ωB97M-V/SMD//B3LYP-D4 with no outer waters gives aqueous [Au(C2H3N3)(OH)(H2O)2]²⁺ (square planar, singlet, ligand bound by 1 ring N, protonated at ring N; ligand, in any protonation state: 1,2,4-triazole) an IAO-derived charge on the gold atom of 1.50 e, an intrinsic atomic orbital charge on the 1,2,4-triazole ligand of 0.46 e, a q_IAO(OH ligand) of -0.41 e, an average net charge per water ligand from IAO population analysis of 0.23 e and a maximum hydrogen IAO charge of 0.470 e.

r²SCAN-D4//ωB97X-D3(BJ) gives gaseous Hf(OH) (name: hydroxohafnium) (remark: not checked against measurements) an IP_vert of 6.48 eV and an ionization energy (adiabatic) of 6.38 eV.